Calculated properties

| formula | space group | system | functional | remark | result |
|---|---|---|---|---|---|
| CaCu4Si3 | P4/mmm | neutral Cu vacancy, 32-atom cell | r2SCAN | - | DOS within ~0.4 eV of E_F 0.365 states/eV per atom |
| cubic TiAl3 | - | Ta_Ti, on 1 of 8 sublattice sites | PBEsol | - | DOS within ~0.4 eV of E_F 0.562 states/eV per atom |
| Ti12NiAl3 | P4/mmm, #123 | - | HSEsol | - | DOS within ~0.4 eV of E_F 0.851 states/eV per atom |
| V3C2Si | P63/mmc | - | r2SCAN | - | DOS within ~0.4 eV of E_F 0.666 states/eV per atom |
| orthorhombic RuB2 | - | Ge_Ru, on 1 of 8 sublattice sites | r2SCAN | - | DOS within ~0.4 eV of E_F 0.264 states/eV per atom |
| Pd2AuSn | P4/mmm | Ga substituting for Sn, 1 in 8 | PBEsol | - | DOS within ~0.4 eV of E_F 0.469 states/eV per atom |
| AgCu2AuSn2 | C2/c, #15 | - | PBEsol | - | DOS within ~0.4 eV of E_F 0.335 states/eV per atom |
| Y6BiP2Te3 | P-1 | - | HISS | - | DOS within ~0.4 eV of E_F 0.274 states/eV per atom |
| Ba3Zn4Ga2 | C2/m, #12 | - | PBEsol | - | DOS within ~0.4 eV of E_F 0.877 states/eV per atom; shear modulus (VRH average) 10.16 GPa; Young's modulus (Voigt–Reuss–Hill average) 27.87 GPa; VRH Poisson's ratio 0.372 |
| Y4PtAu3 | Pmm2, #25 | - | SG4 | - | DOS within ~0.4 eV of E_F 0.678 states/eV per atom |
| Hf5Ga2N3 | R-3m, #166 | V_Hf^× (site 3 of 3), 40-atom host supercell | r2SCAN | - | DOS within ~0.4 eV of E_F 0.323 states/eV per atom |
| Fe3Co2Pt2Ni5 | Pmm2, #25 | Co_Pt^× (next to 4 Co, 4 Fe, 2 Ni and 2 Pt), 48-atom host supercell | PBEsol | - | DOS within ~0.4 eV of E_F 0.852 states/eV per atom; spin polarization around the Fermi energy -41.69 %; M_tot per cell 63.08 Bohr magnetons; maximum local spin moment 2.927 Bohr magnetons |
| SrZnSi | P63/mmc, #194 | C_i^×, 24-atom host supercell | r2SCAN | doubtful: the average over energy may be far from the value at the Fermi level itself, and can even change the other way | DOS within ~0.4 eV of E_F 0.247 states/eV per atom |
| Ti2PSb | P63/mmc | Cd substituting for Sb, 25% Cd | HISS+SOC | - | DOS within ~0.4 eV of E_F 0.371 states/eV per atom |
| CuTiZrS4 | Imma, #74 | V_Ti^×, 28-atom host supercell | PBEsol | - | DOS within ~0.4 eV of E_F 0.238 states/eV per atom |
| Ba5Au2Ga | I4/mcm, #140 | Au_Ga^×, 32-atom host supercell | HSEsol | - | DOS within ~0.4 eV of E_F 0.806 states/eV per atom |
| RuIr | P-6m2, #187 | Ni_Ir (next to 12 Ir), 25% Ni substitution | HSE06 | - | DOS within ~0.4 eV of E_F 0.685 states/eV per atom |
| RhPd4Zn5 | P4/mmm | Cd substituting for Zn (site 1 of 3), 1 in 20 | PBEsol | - | DOS within ~0.4 eV of E_F 0.288 states/eV per atom |
| Hf3Ge2 | P4/mbm, #127 | Re_Ge, on 1 of 12 sublattice sites | rev-vdW-DF2 | - | DOS within ~0.4 eV of E_F 0.636 states/eV per atom |
| Sr2MgCu3As4 | P-4m2, #115 | V_Cu^× (5-fold site), 40-atom host supercell | HSE06 | - | DOS within ~0.4 eV of E_F 0.158 states/eV per atom |
| TiTa2WN4 | P3m1, #156 | - | r2SCAN | - | DOS within ~0.4 eV of E_F 0.240 states/eV per atom |
| La2Sb | P4/nmm, #129 | V_Sb^×, 24-atom host supercell | HSE12 | - | DOS within ~0.4 eV of E_F 0.813 states/eV per atom |
| Ti4Mo | P-1, #2 | - | MS-B86bl | - | DOS within ~0.4 eV of E_F 1.359 states/eV per atom |
| Fe3Co8Ga5 | R-3m, #166 | - | PBEsol | - | DOS within ~0.4 eV of E_F 0.524 states/eV per atom; spin polarization around the Fermi energy -2.75 %; maximum local spin moment 2.764 Bohr magnetons |
| WSi4C5 | P3m1 | Ge substituting for Si (site 2 of 4), 1 in 16 | GFN1-xTB (tight binding) | - | DOS within ~0.4 eV of E_F 0.158 states/eV per atom |
| Ti3Au3Zn3AlGa2 | P-1 | - | r²SCAN+D3(BJ)-ATM | - | DOS within ~0.4 eV of E_F 0.541 states/eV per atom; TiAuZnGa–TiAuZnAl mixing energy (Pmmm endmembers as reference) 0.208 meV atom⁻¹ |
| Ti6PdAu | Pm-3, #200 | - | HSE12 | - | DOS within ~0.4 eV of E_F 0.710 states/eV per atom |
| FeB-type TiSi | - | Sb_Ti, on 1 of 16 sublattice sites | r²SCAN+SOC | - | DOS within ~0.4 eV of E_F 0.452 states/eV per atom |
| Sc4HfN5 | Immm | - | PBEsol | - | DOS within ~0.4 eV of E_F 0.138 states/eV per atom |
| hexagonal BaFeO3 | - | - | LDA | - | DOS within ~0.4 eV of E_F 0.257 states/eV per atom; spin polarization around the Fermi energy -57.56 %; maximum local spin moment 3.459 Bohr magnetons |
| Ag12In3Sn | Fmmm, #69 | V_Ag^× (next to 8 Ag and 4 In), 32-atom host supercell | PBEsol | - | DOS within ~0.4 eV of E_F 0.328 states/eV per atom |
| Hf5C3Sn2 | C2/m, #12 | V_Sn^×, 30-atom host supercell | HSE06 | - | DOS within ~0.4 eV of E_F 0.303 states/eV per atom |